Simulation summary

Q: What does DFT (PBE) give for the zinc-blende AlP(1 1 0) surface (7.8 Å film)?
A: The theoretical band gap is 1.46 eV.
In the lab, bulk AlP (zincblende, F-43m) shows a band gap of 2.45 eV (298 K, indirect).